DFT results

1. rutile-type palladium(II) fluoride, neutral fluorine vacancy (V_F), F-rich: r²SCAN formation energy E_f 3.93 eV
2. Hg2Ca(0001) surface (space group P6/mmm), terminated by half a plane of Hg, with Ca beneath: r²SCAN surface formation energy 0.69 J m-2
3. calcium titanium silicate (CaTiSiO5) (space group C2/c), (110) facet, O-terminated, with CaSiO beneath, from the bulk band edges: r²SCAN electron affinity χ 4.51 eV
4. TiGa0.25Al0.75 (space group P4/mmm), chemically disordered alloy: r²SCAN mean nearest-neighbour Ti–Al distance 2.84 Å, mean nearest-neighbour Ti–Ga distance 2.82 Å, average Al–Al nearest-neighbor distance 2.80 Å, mean nearest-neighbour Al–Ga distance 2.81 Å, average Ga–Ga nearest-neighbor distance 2.86 Å